LAK on r²SCAN geometries run on amorphous InGaZnO4 (cooled at 3 K/ps), Zn atom (bonded to 4 O; 3.76 Å from the defect) at interstitial H (charge +1; as a hydroxyl; nearest metals Zn at 2.3 Å, Ga at 2.4 Å, In at 2.5 Å, In at 2.8 Å and Zn at 3.0 Å) (remark: such values missed their lab check; a learned potential made the glass; includes a lasting rearrangement of the glass) finished: zinc-67 quadrupolar coupling C_Q = -21.1 MHz